Calculations on the CuPt-ordered Ga2PAs (11-20) surface (No. 160) (7.8 Å film) with HSEsol yield an ionisation energy of 5.6 eV.

With PBEsol, we obtain for the (11-20) surface of Cs3GaF6 (R-3) (6.7 Å film) an ionisation energy of 6.6 eV.

Calculations on the HfS2 (0 0 1) surface (No. 227) (10.2 Å film) with r2SCAN yield an ionisation energy of 6.1 eV.

With PBEsol, we obtain for a slab model of the (100) surface of AuKBr3 (about 11 Å thick (on the ordered crystal's own axes), with I for the outermost Br) an ionisation energy of 5.4 eV.

Calculations on the ZnVSrF6 (11-20) surface (No. 149) (10.8 Å film) with PBEsol yield an ionisation energy of 3.4 eV.

Calculations on the La2LiO3H (0 1 0) surface (No. 71) (7.5 Å film) with HSE06 yield an ionisation energy of 5.1 eV.

With r2SCAN, we obtain for the CaSrNCl (11-20) surface (No. 160) (11.2 Å film) an ionisation energy of 2.7 eV.

Calculations on a free-standing 2D crystal of Mo2Sn2S5Se3 (No. 8) (2 layers) with LDA (remark: doubtful) yield an ionisation energy of 5.4 eV.

Calculations on the GeTe2 (1 1 0) surface (No. 122) (10.3 Å film) with PBEsol yield an ionisation energy of 5.1 eV.

With HSE06, we obtain for the KRbSb2S4 (1 0 0) surface (No. 5) (19.0 Å film) an ionisation energy of 5.2 eV.

Calculations on the (100) surface of Cd5S4Te (I-4m2) (8.5 Å film) with HSE06 yield an ionisation energy of 5.7 eV.

Calculations on the AlGa2AsTe3 (0 1 0) surface (No. 8) (8.2 Å film) with HSE03 yield an ionisation energy of 5.7 eV.

Calculations on a free-standing 2D crystal of LiO2Cl with PBEsol yield an ionisation energy of 5.2 eV.

With r2SCAN, we obtain for the K2S3 (1 0 0) surface (No. 36) (7.2 Å film) an ionisation energy of 4.8 eV.

Calculations on a sheet of Sc2Sb2STe5 with HSE06 (remark: doubtful) yield an ionisation energy of 5.5 eV.

Calculations on the HgNaF3 (11-20) surface (No. 161) (11.7 Å film) with PBEsol yield an ionisation energy of 7.2 eV.

Calculations on the HgCdS2 (0 1 0) surface (No. 26) (7.2 Å film) with r2SCAN yield an ionisation energy of 6.1 eV.

As measured, CdF2 (Fm-3m) has an ionisation energy of 11.7 eV (photoemission threshold, UPS). Calculations on the CdF2 (1 1 0) surface (No. 136) (18.1 Å film) with HSE06 yield an ionisation energy of 9.3 eV.

Calculations on the CuKSe (11-20) surface (No. 194) (6.2 Å film) with PBEsol yield an ionisation energy of 4.2 eV.

Calculations on the CuRbO2 (1 0 0) surface (No. 15) (15.9 Å film) with PBEsol yield an ionisation energy of 4.8 eV.

With vdW-DF3-opt1, we obtain for a free-standing 2D crystal of Hf3S2Se3Te (No. 8) (2 layers) (remark: doubtful) an ionisation energy of 5.2 eV.

With PBEsol, we obtain for the CuSrSF (1 0 0) surface (No. 129) (5.8 Å film) an ionisation energy of 3.4 eV.

Calculations on the NiSrTeO6 (11-20) surface (No. 149) (10.0 Å film) with r²SCAN+rVV10 (remark: doubtful: the cells may be in different spin or electronic states, so their differences needn't come from the stated change) yield an ionisation energy of 6.3 eV.

Calculations on the GeSi3 (0 0 1) surface (No. 59) (5.5 Å film, hydrogen-capped) with HSE06 yield an ionisation energy of 5.7 eV.